| compound | symmetry | case | theory | result |
|---|---|---|---|---|
| tetragonal Cu2Nb3 | No. 139 | - | r2SCAN | rigidity modulus 59 GPa; elastic modulus (E) 158 GPa |
| theta-Ga2Cu | - | (102) slab | r2SCAN | work function φ 4.38 eV |
| Na16Pt7ZrH16F64 | C2/m | - | r2SCAN | mean atomic volume 11.5 A^3/atom |
| tetragonal CdCu2O4 | No. 88 | - | r2SCAN | mean atomic volume 10.7 A^3/atom |